Calculated properties

We ran r2SCAN+U on NaCuMnGeO4 (Pc) (remark: the magnetic order is undecided) and found that its highest magnetic moment on any atom is 4.05 Bohr magnetons, its μ_0M_s is 0.56 T and its min(E$_{non}$-FM) − E$_{FM}$ is 0.0 meV per magnetic atom.
We ran r²SCAN on Ca$_4$IrAlSi$_2$ (I4/mcm) and found that its average volume per atom is 22 A^3/atom.
We ran r2SCAN+U on Mn2OF2 (C2/c) and found that its highest magnetic moment on any atom is 4.09 Bohr magnetons, its μ_0M_s is 0.00 T and its min(E$_{non}$-FM) − E$_{FM}$ is -60 meV per magnetic atom.
When CoSnNbO$_6$ (P2) is calculated with r2SCAN+U+rVV10, the calculated VBM–CBM gap is 1.4 eV.